Calculated properties

We ran ωB97M-V//ωB97X-D3(BJ) on the gas-phase ligand exchange Ti(CH3)Cl3 + Si2H6 → TiH(CH3)Cl2 + SiH3SiH2Cl (remark: not checked against measurements) and found that its enthalpy of the singlet transition state relative to the separated reactants at 298 K is 115.1 kJ/mol.
When the gas-phase reaction WCl5 + Si(OH)(NH2)3 → W(OSi(NH2)3)Cl4 + HCl (second reactant: a molecular model of a silanol on nitride; surface modeled: silicon nitride) is calculated with ωB97M-V//ωB97X-D3(BJ) (remark: not checked against measurements; strong spin-orbit coupling is left out), the enthalpy of activation at 298 K (doublet pathway, from separated reactants) is -29.0 kJ/mol.
We ran CCSD(T)//PBE0-D3(BJ) on the gas-phase reaction GaCl2(NMe2) → GaHCl2 + MeN=CH2 (remark: not checked against measurements) and found that its single-step enthalpy barrier at 298 K is 184.9 kJ/mol.
When the gas-phase reaction As(OtBu)3 → As(OH)(OtBu)2 + Me2C=CH2 is calculated with ωB97M(2)//PBE0-D3(BJ) (remark: not checked against measurements), the single-step enthalpy barrier at 298 K is 219.8 kJ/mol.
We ran ωB97M(2)//PBE0-D3(BJ) on the gas-phase reaction RuCp2 + H2 → RuCpH + CpH (remark: not checked against measurements; the saddle lies below the separated products; oxidative addition wasn't searched) and found that its ΔH^‡ at 298 K for one step, referenced to isolated reactants is 211.2 kJ/mol.
We ran ωB97M(2)//PBE0-D3(BJ) on the gas-phase reaction HfCl3(NEt2) → HfCl3(NHEt) + C2H4 (remark: not checked against measurements) and found that its single-step enthalpy barrier at 298 K is 327.4 kJ/mol.
When the gas-phase abstraction Ru(C2H5)Cp(CO)2 + H → Ru(CH3CH)Cp(CO)2 + H2 is calculated with r2SCAN-D4//ωB97X-D3(BJ) (remark: the same calculation in ωB97M-V missed its lab check on activation energies), the enthalpy of activation at 298 K (doublet pathway, from separated reactants) is -14.6 kJ/mol.
We ran ωB97M-V//ωB97X-D3(BJ) on the gas-phase silylation WH2Cp2 + SiH2Cl2 → WH(SiHCl2)Cp2 + H2 (remark: not checked against measurements) and found that its enthalpy of the singlet transition state relative to the separated reactants at 298 K is 143.7 kJ/mol.
When the silyl-transfer reaction Al(CH₃)₂Cl + SiH₂Cl₂ → Al(SiHCl₂)(CH₃)Cl + CH₄ in the gas phase is calculated with r2SCAN-D4//ωB97X-D3(BJ) (remark: not checked against measurements), the enthalpy of the singlet transition state relative to the separated reactants at 298 K is 114.3 kJ/mol.
When the gas-phase reaction Al(N(CH3)2)I2 → AlHI2 + CH3NCH2 is calculated with ωB97M-V//PBE0-D3(BJ) (remark: this method missed its lab check on main-group barriers; the saddle lies below the separated products), the single-step activation enthalpy at 298 K is 164.2 kJ/mol.
When the gas-phase protolysis WH2Cp2 + HCOOH → WH2(HCOO)Cp + CpH is calculated with ωB97M-V//ωB97X-D3(BJ) (remark: this method missed its lab check on activation energies; the saddle lies below the separated products), the enthalpy of the singlet transition state relative to the separated reactants at 298 K is 134.7 kJ/mol.
We ran ωB97M-V//ωB97X-D3(BJ) on the gas-phase reaction Mo(CO)5 + SiH3NHSiH3 → MoH(N(SiH3)2)(CO)5 (second reactant: a molecular model of an imide bridge; surface modeled: silicon nitride) (remark: not checked against measurements) and found that its enthalpy of the singlet transition state relative to the separated reactants at 298 K is 75.5 kJ/mol.
We ran PBE0-D3(BJ) on the gas-phase reaction Li(OEt) → Li(OH) + C2H4 (remark: not checked against measurements) and found that its single-step enthalpy barrier at 298 K is 238.0 kJ/mol and its one-step entropy change on activation at 298 K and 1 bar is 8 J/(mol K).
When the gas-phase reaction SiCl3(CH2CH2CH3) + SiH(OSiH3)3 → SiHCl2(CH2CH2CH3) + SiCl(OSiH3)3 (second reactant: a molecular model of a hydride; surface modeled: silica) is calculated with PBE0-D3(BJ)//ωB97X-D3(BJ) (remark: not checked against measurements), the enthalpy of the singlet transition state relative to the separated reactants at 298 K is 154.7 kJ/mol.
When the gas-phase ligand exchange SiHCl3 + Al(C2H5)3 → SiCl3CH2CH3 + AlH(C2H5)2 is calculated with PW6B95-D3(BJ)//ωB97X-D3(BJ) (remark: not checked against measurements), the enthalpy of the singlet transition state relative to the separated reactants at 298 K is 56.7 kJ/mol.
When the gas-phase reaction TeH(OEt) → TeH2 + MeCHO is calculated with ωB97M-V//PBE0-D3(BJ) (remark: not checked against measurements), the single-step enthalpy barrier at 298 K is 252.5 kJ/mol, the one-step Gibbs energy of the transition state relative to the reactants at 298 K and 1 bar is 254 kJ/mol, the one-step Gibbs energy of the transition state relative to the reactants at 500 K and 1 bar is 254 kJ/mol and the one-step Gibbs energy of the transition state relative to the reactants at 700 K and 1 bar is 254 kJ/mol.
When the gas-phase reaction AlH2Me → AlH + CH4 is calculated with ωB97M(2)//PBE0-D3(BJ) (remark: not checked against measurements), the single-step enthalpy barrier at 298 K is 318.7 kJ/mol.
We ran ωB97M(2)//PBE0-D3(BJ) on the gas-phase reaction ZrI4 + H2S → ZrI3(SH) + HI (remark: not checked against measurements; the barrier from the reactants' complex may be much higher) and found that its ΔH^‡ at 298 K for one step, referenced to isolated reactants is 72.5 kJ/mol.
When the gas-phase reaction La(NEtMe)3 + H2O → La(NEtMe)2(OH) + HNEtMe is calculated with ωB97M(2)//ωB97M-V (remark: not checked against measurements; the saddle lies below the separated products; the reactants first form a complex; the barrier from the reactants' complex may be much higher), the ΔH^‡ at 298 K for one step, referenced to isolated reactants is -79.7 kJ/mol.
When the gas-phase reaction GeI4 + H2O → GeI3(OH) + HI is calculated with CCSD(T)//PBE0-D3(BJ) (remark: not checked against measurements; the barrier from the reactants' complex may be much higher), the ΔH^‡ at 298 K for one step, referenced to isolated reactants is 108.3 kJ/mol.
We ran ωB97M-V//ωB97X-D3(BJ) on the gas-phase abstraction Ir(MeCp)(cod) + H → Ir(cyclo[C(CH2)CHCHCHCH])(cod) + H2 (cod: 1,5-cyclooctadiene) (remark: this method missed its lab check on activation energies) and found that its enthalpy of activation at 298 K (doublet pathway, from separated reactants) is 30.5 kJ/mol.
We ran PBE0-D3(BJ)//ωB97X-D3(BJ) on the gas-phase protolysis MoH2Cp2 + HCl → MoH2CpCl + CpH (remark: the same calculation in ωB97M-V missed its lab check on activation energies; the saddle lies below the separated products) and found that its enthalpy of the singlet transition state relative to the separated reactants at 298 K is 105.9 kJ/mol.
We ran ωB97M-V//ωB97X-D3(BJ) (ωB97X-V for some structures) on the gas-phase reaction MoOF4 + Si(OH)(OSiH3)3 → Mo(OSi(OSiH3)3)(OH)F4 (second reactant: a molecular model of a lone silanol; surface modeled: silica) (remark: not checked against measurements) and found that its enthalpy of the singlet transition state relative to the separated reactants at 298 K is 85.0 kJ/mol.
We ran ωB97M-V//PBE0-D3(BJ) on the gas-phase reaction In(OEt)3 → InH(OEt)2 + MeCHO (remark: not checked against measurements) and found that its single-step enthalpy barrier at 298 K is 124.7 kJ/mol, its one-step Gibbs energy of the transition state relative to the reactants at 298 K and 1 bar is 126 kJ/mol, its one-step Gibbs energy of the transition state relative to the reactants at 500 K and 1 bar is 125 kJ/mol and its one-step Gibbs energy of the transition state relative to the reactants at 700 K and 1 bar is 125 kJ/mol.